Computed values

r²SCAN predicts that CuAuAl (C2/m) has a ρλ along the worst axis of 13.1 ×10⁻¹⁶ Ω m².
r²SCAN gives Fe2Ni5Pt2 (C2/m) a ρλ along the worst axis of 15.1 ×10⁻¹⁶ Ω m² and a degree of spin polarization of the current of 61 %.
r²SCAN+rVV10 gives Na6AuBr8 (I4/mmm) an average Bader charge of Na of 0.87 e, an average Bader charge of Au of 0.48 e and an average Bader charge of Br of -0.71 e.
r²SCAN predicts that V6CoGa (Pm-3) has an average Bader charge of V of 0.46 e, an average Bader charge of Co of -1.55 e and an average Bader charge of Ga of -1.20 e.